DFT results

| Formula | System | Functional | Remark | Removal energy (at the easiest site found, with any ligands taken from the surface) [eV] |
|---|---|---|---|---|
| initially bare Si(100), with buckled dimers (p(2×2)), after adsorbing 5.1 F per nm² | removal of one surface atom as SiF(g), 1.18 nm² cell | r²SCAN+rVV10 | not checked against measurements; an upper bound | 5.96 |
| hydrogen-terminated (100) surface of Si0.5Ge0.5 in the 2×1 reconstruction, each dimer atom singly capped, following adsorption of 13.1 oxygen atoms per square nanometer | removal of one surface atom as SiH(g), 1.23 nm² slab cell | r²SCAN+rVV10 | not checked against measurements; a rebuilt layer, which a real surface needn't reach; an upper bound; one random arrangement of the alloy | 5.89 |
| initially bare TiN(100), after replacing 8.4 N per nm² by 2 O each | removal of one surface atom as Ti(g), 0.71 nm² cell | rev-vdW-DF2//r²SCAN+rVV10 | not checked against measurements; a rebuilt layer, which a real surface needn't reach; an upper bound | 8.62 |
| rearranged form of amorphous InGaZnO4 with OH, after adsorbing 5.2 HCl per nm² | removal of one surface atom as ZnCl2(g), 1.16 nm² cell | HSE06//r²SCAN+rVV10 | not checked against measurements; a rebuilt layer, which a real surface needn't reach; an upper bound; one patch of a glass that a learned potential made | 1.97 |
| initially bare α-quartz SiO2(0001), closed by siloxane bridges, after adsorbing 3.5 HBr per nm² | removal of one surface atom as H2O(g), 1.44 nm² cell | r²SCAN+rVV10 | not checked against measurements; a rebuilt layer, which a real surface needn't reach; an upper bound | 1.59 |
| initially bare Ge(100), with buckled dimers (p(2×2)), after adsorbing 7.8 F per nm² | removal of one surface atom as GeF4(g), 1.28 nm² cell | r²SCAN+rVV10 | not checked against measurements; a rebuilt layer, which a real surface needn't reach; an upper bound | 3.25 |
| Cu(110) + 2.8 H/nm² (adsorbed on the bare surface) | removal of one surface atom as Cu(g), 0.72 nm² slab cell | rev-vdW-DF2//r²SCAN+rVV10 | not checked against measurements; an upper bound | 3.91 |
| Al(111) + 29.0 H/nm² (adsorbed on the bare surface) | removal of one surface atom as AlH3(g), 0.83 nm² slab cell | rev-vdW-DF2//r²SCAN+rVV10 | not checked against measurements; a rebuilt layer, which a real surface needn't reach; an upper bound | 1.97 |
| Mo(100) + 10.1 Cl/nm² (adsorbed on the bare surface) | removal of one surface atom as MoCl5(g), 0.79 nm² slab cell | rev-vdW-DF2//r²SCAN+rVV10 | not checked against measurements; an upper bound; r2SCAN+rVV10's magnetism here may be an artefact | 8.70 |
| monolayer MoS2, after adsorbing 1.4 H per nm² | removal of one surface atom as H2S(g), 1.40 nm² cell | rev-vdW-DF2//r²SCAN+rVV10 | not checked against measurements; an upper bound | -0.11 |
| fluorinated (0001) face of wurtzite-structure ZnO bearing 5.6 fluorine bridges per square nanometer, plus 2 fluorine atoms in place of each of 2.8 oxygen atoms per square nanometer | removal of one surface atom as ZnF2(g), 1.08 nm² slab cell | r²SCAN+rVV10 | not checked against measurements; a rebuilt layer, which a real surface needn't reach; an upper bound; the polar slab has an unscreened field | 4.16 |
| rearranged form of bare monoclinic HfO2(001), after adsorbing 8.5 HF per nm² | removal of one surface atom as HfF4(g), 1.05 nm² cell | RPBE//r²SCAN+rVV10 | not checked against measurements; a rebuilt layer, which a real surface needn't reach; an upper bound | 1.64 |
| initially bare Ru(10-10), after adsorbing 4.4 O per nm² | removal of one surface atom as Ru(g), 0.92 nm² cell | rev-vdW-DF2//r²SCAN+rVV10 | not checked against measurements; an upper bound; r2SCAN+rVV10's magnetism here may be an artefact | 8.12 |
| HF-covered InP(110) (2.0 HF/nm², initially bare) | removal of one surface atom as InF3(g), 1.47 nm² slab cell | RPBE//r²SCAN+rVV10 | not checked against measurements; a rebuilt layer, which a real surface needn't reach; an upper bound | 2.98 |
| AlN(10-10), with one NH2 on each top Al and one H on each top N, after replacing 4.3 NH2 per nm² by F | removal of one surface atom as AlF3(g), 0.93 nm² cell | RPBE//r²SCAN+rVV10 | not checked against measurements; an upper bound | 6.06 |
| β-Si3N4(0001) with 6.0 NH2 and 6.0 NH per nm², after replacing 6.0 NH2 per nm² by Br | removal of one surface atom as SiBr4(g), 1.50 nm² cell | r²SCAN+rVV10 | not checked against measurements; an upper bound | 8.33 |